CoRh₂Mo₃ (P6̄m2), under an applied pressure of 2 GPa by r²SCAN → lattice parameter a 2.724 Å, lattice parameter c 13.06 Å, mass density 10.94 g/cc, avg. NN distance r_NN 2.666 Å, d_min(Rh–first shell) 2.721 Å, distance from Rh to its farthest first-shell neighbor 2.724 Å
NbLi₃O₄ (I4/mmm) by r²SCAN+D3(BJ)-ATM → wavenumber of the lowest-lying optical phonon at the Brillouin zone centre (negative if imaginary) -123.6 cm^-1, mean high-frequency relative permittivity 4.528, directionally averaged long-wavelength refractive index 2.128
Zr3S3Se2Te (R3) by rVV10 → elastic constant C13 10.81 GPa, elastic constant C33 39.13 GPa, elastic constant C44 9.47 GPa, VRH Poisson's ratio 0.244
ordered Cs₀.₅Na₀.₅MgAs (P4mm) by PET-OMat-S (machine-learned potential) → wavenumber of the lowest-lying optical phonon at the Brillouin zone centre (negative if imaginary) 53.15 cm^-1